Calculations on the (100) surface of Ag4In5 (C2/m) (10.0 Å film) with HISS (remark: doubtful: it includes the strain energy of another functional's geometry) yield a surface energy of 0.46 J/m².
With MACE-MPA-0+D3(BJ) (machine-learned potential), we obtain for the (11-20) surface of TiSiC2 (P3m1) (6.5 Å film) a surface energy of 2.41 J/m².
Calculations on the SnPbO₃(100) surface (C2/m) (18.8 Å thick layer) with revTPSS (remark: doubtful: it includes the strain energy of another functional's geometry) yield a surface energy of 0.27 J/m².
With PBEsol, we obtain for the (001) surface of Rh6Zn5B (Immm) (18.4 Å film) a surface energy of 1.83 J/m².
Calculations on the Zn₂Cd₂KAs₃(112̄0) surface (R3̄m) (8.4 Å thick layer) with r2SCAN yield a surface energy of 0.47 J/m².
With PBEsol, we obtain for the CrScO₄(110) surface (I4₁/amd) (7.2 Å thick layer) a surface energy of 0.71 J/m².
With BEEF-vdW, we obtain for the PbO₂(001) surface (Pnma) (5.6 Å thick layer) (remark: doubtful: it includes the strain energy of another functional's geometry) a surface energy of 1.13 J/m².
With HISS, we obtain for the Fe₃S(100) surface (I4̄) (8.9 Å thick layer) (remark: doubtful: it includes the strain energy of another functional's geometry) a surface energy of 0.11 J/m².
With PBEsol, we obtain for the NbZrN(100) surface (P4/nmm) (6.6 Å thick layer) a surface energy of 2.56 J/m².
Calculations on the Au₂ThK₂Te₄(010) surface (C2/m) (9.1 Å thick layer) with HSE06 yield a surface energy of 0.47 J/m².
With LDA, we obtain for the Ga₄GeSb₂Te(100) surface (I4̄2m) (15.1 Å thick layer) (remark: doubtful: it includes the strain energy of another functional's geometry) a surface energy of 0.89 J/m².
With HSE06, we obtain for the (110) surface of RhCu5 (P4/mmm) (5.5 Å film) (remark: doubtful: it includes the strain energy of another functional's geometry) a surface energy of 1.57 J/m².
Calculations on the Mo₈V₃(100) surface (C2/m) (4.7 Å thick layer) with r²SCAN+SOC yield a surface energy of 3.22 J/m².
Calculations on the RhNb₃(110) surface (Fm3̄m) (6.8 Å thick layer) with HISS+SOC (remark: doubtful: it includes the strain energy of another functional's geometry) yield a surface energy of 2.72 J/m².
Calculations on the Ru₃Ca₂O₈(110) surface (C2/m) (14.9 Å thick layer) with PBEsol (remark: doubtful) yield a surface energy of 1.04 J/m².
With r2SCAN, we obtain for the Ni₅Ta(110) surface (C2/m) (12.8 Å thick layer) a surface energy of 2.76 J/m².